First-principles data

derived from a calculation of effective masses (r²SCAN on HSE06+D3's structure, without spin-orbit coupling) run on MoS2 [P63/mmc] finished: average intralayer effective mass of electrons at the r²SCAN level = 0.60 m0
r²SCAN run on protactinium boride (PaB6) [Pm-3m] finished: ρ = 7.32 g cm⁻³, formation energy with respect to competing phases = 78 meV atom⁻¹, cohesion energy = 6.63 eV per atom, total DOS at the Fermi energy = 0.30 per eV per atom